Computed values

When the reaction Ni(dmap)2(g) + 3 Al(CH3)3(g) → NiAl(s) + 2 Al(dmap)(CH3)2(g) + 5 CH3(g) (dmap: 1-dimethylamino-2-propoxide) is calculated with rev-vdW-DF2 (remark: this method missed its lab check, putting depositions too far uphill), the ΔE_rxn (electronic) is 3.57 eV, the Gibbs reaction energy at 200 °C, all gases at 1 bar each is 1.40 eV, the Gibbs reaction energy at 300 °C, all gases at 1 bar each is 1.03 eV and the Gibbs reaction energy at 400 °C, all gases at 1 bar each is 0.66 eV.
When the reaction Cu(dmap)2(g) + 2 [Al(CH3)2Cl]2(g) → Cu(s) + 2 Al(dmap)(CH3)2(g) + 2 Al(CH3)Cl2(g) + 2 CH3(g) (dmap: 1-dimethylamino-2-propoxide) is calculated with rev-vdW-DF2 (remark: this method missed its lab check, putting depositions too far uphill), the ΔE_rxn (electronic) is 1.74 eV, the Gibbs reaction energy at 200 °C, all gases at 1 bar each is -0.71 eV, the Gibbs reaction energy at 300 °C, all gases at 1 bar each is -1.17 eV and the Gibbs reaction energy at 400 °C, all gases at 1 bar each is -1.62 eV.
We ran rev-vdW-DF2 on the reaction MoO2I2(g) + 2 N2H4(g) → Mo(s) + 2 H2(g) + I2(g) + 2 N2(g) + 2 H2O(g) (remark: this method missed its lab check, putting depositions too far uphill) and found that its ΔE_rxn (electronic) is 0.17 eV, its Gibbs reaction energy at 200 °C, all gases at 1 bar each is -2.88 eV, its Gibbs reaction energy at 300 °C, all gases at 1 bar each is -3.39 eV and its Gibbs reaction energy at 400 °C, all gases at 1 bar each is -3.91 eV.
We ran r2SCAN+rVV10//rev-vdW-DF2 on the reaction ZrCp2Cl2(g) + 6 SiH3Cl(g) → ZrSi2(s) + 2 CpH(g) + 4 SiCl2(g) + 8 H2(g) (remark: this method missed its lab check, putting depositions too far uphill) and found that its ΔE_rxn (electronic) is 8.57 eV, its Gibbs reaction energy at 200 °C, all gases at 1 bar each is 3.86 eV, its Gibbs reaction energy at 300 °C, all gases at 1 bar each is 2.97 eV and its Gibbs reaction energy at 400 °C, all gases at 1 bar each is 2.08 eV.
We ran RPBE//rev-vdW-DF2 on the reaction MoF5(g) + 17/4 SiH4(g) → MoSi2(s) + 1/4 SiF4(g) + 2 SiF2(g) + 17/2 H2(g) (remark: this method missed its lab check, putting depositions too far uphill) and found that its ΔE_rxn (electronic) is -3.66 eV, its Gibbs reaction energy at 200 °C, all gases at 1 bar each is -6.82 eV, its Gibbs reaction energy at 300 °C, all gases at 1 bar each is -7.41 eV and its Gibbs reaction energy at 400 °C, all gases at 1 bar each is -8.01 eV.
We ran optB88-vdW//rev-vdW-DF2 on the reaction Ni(tmeda)Cl2(g) + CH3CH(CH3)OH(g) → Ni(s) + tmeda(g) + CH3C(CH3)O(g) + 2 HCl(g) (tmeda: tetramethylethylenediamine) (remark: this method missed its lab check, putting depositions too far uphill) and found that its ΔE_rxn (electronic) is 1.53 eV, its Gibbs reaction energy at 200 °C, all gases at 1 bar each is -0.41 eV, its Gibbs reaction energy at 300 °C, all gases at 1 bar each is -0.74 eV and its Gibbs reaction energy at 400 °C, all gases at 1 bar each is -1.07 eV.
When the reaction W((CH3)3CN)2(N(CH3)2)2(g) + 24 N2O(g) → W(s) + 12 CO2(g) + 15 H2(g) + 26 N2(g) is calculated with RPBE//rev-vdW-DF2 (remark: this method missed its lab check, putting depositions too far uphill), the ΔE_rxn (electronic) is -51.29 eV, the Gibbs reaction energy at 200 °C, all gases at 1 bar each is -73.44 eV, the Gibbs reaction energy at 300 °C, all gases at 1 bar each is -77.20 eV and the Gibbs reaction energy at 400 °C, all gases at 1 bar each is -81.05 eV.
When the reaction IrCl(CO)3(g) + Zn(C2H5)2(g) → Ir(s) + Zn(C2H5)Cl(g) + 1/2 C2H4(g) + 1/2 C2H6(g) + 3 CO(g) is calculated with r2SCAN+rVV10//rev-vdW-DF2 (remark: this method missed its lab check, putting depositions too far uphill), the ΔE_rxn (electronic) is 1.05 eV, the Gibbs reaction energy at 200 °C, all gases at 1 bar each is -1.07 eV, the Gibbs reaction energy at 300 °C, all gases at 1 bar each is -1.47 eV and the Gibbs reaction energy at 400 °C, all gases at 1 bar each is -1.87 eV.
When the reaction Pt(MeCp)(CH3)3(g) + 9 N2H4(g) → Pt(s) + 9 HCN(g) + 8 H2(g) + 9 NH3(g) is calculated with RPBE//rev-vdW-DF2 (remark: this method missed its lab check, putting depositions too far uphill), the ΔE_rxn (electronic) is -0.05 eV, the Gibbs reaction energy at 200 °C, all gases at 1 bar each is -13.38 eV, the Gibbs reaction energy at 300 °C, all gases at 1 bar each is -15.61 eV and the Gibbs reaction energy at 400 °C, all gases at 1 bar each is -17.87 eV.